Calculated properties

| Compound | Symmetry | System | Method | Zero-phonon transition energy for electron capture by the q = -1 defect [eV] | Relaxation energy for electron capture in charge state -1 [eV] | Mean phonon energy of the q → q − 1 electron-capture transition with q = -1 [meV] | S (Huang–Rhys, lower bound) for e⁻ capture at q = -1 | Classical CC-diagram barrier to nonradiative electron trapping by a defect of charge -1 [eV] | Free-to-bound emission linewidth at room temperature (electron capture in charge state -1) [eV] |
|---|---|---|---|---|---|---|---|---|---|
| Si2ON2 | Cmc21 | Cd on Si's site | r2SCAN with HSE06 band edges + a polaron self-interaction correction | 4.06 | 0.91 | 96 | 9.5 | 2.73 | 0.71 |